Formula; System; Functional; Remark; Work function (5.2 per nm²) [eV]; Mean Bader charge per adsorbate (5.2 per nm²) [e]; Work function (6.0 per nm²) [eV]; Mean Bader charge per adsorbate (6.0 per nm²) [e]; Work function (6.9 per nm²) [eV]; Mean Bader charge per adsorbate (6.9 per nm²) [e]
an adlayer of atomic Br on Sc/Si-terminated ScSi(010) (axes c < a < b); 1.16 nm² cell; rev-vdW-DF2; the program warned about an electronic state; 5.28; -0.65; 5.49; -0.63; 5.64; -0.62